Formula; Symmetry; System; Functional; Result
monoclinic Pd₅S₅O₃; Cm; at the lattice parameters of Ni₅S₅O₃; hybrid DFT (HSE06); calculated band gap E_g 0.00 eV
trigonal Zn₃Sn₃Se₄Te₂; P3m1; -; SevenNet-0 (machine-learned potential); formation energy from the elements -0.43 eV atom⁻¹
rhombohedral Zr₆NO; R-3; -; DFT (PBEsol); "density 6.827 g/cm³; ⟨d_NN⟩ 2.234 angstrom; lattice parameter along the a axis 5.597 angstrom; length of lattice vector c 15.53 angstrom; average of the 2 shortest interatomic distances from the Zr site 2.245 angstrom"
orthorhombic Ni₅Pt₆Co; Cmmm; -; PET-OMat-S (machine-learned potential); "Voigt–Reuss–Hill shear modulus 88.07 GPa; E_Hill 231.2 GPa; ν_H 0.313; polycrystalline longitudinal sound velocity 4.523 km s⁻¹; transverse elastic wave velocity in the polycrystal 2.361 km s⁻¹; θ_D^el 331.6 K"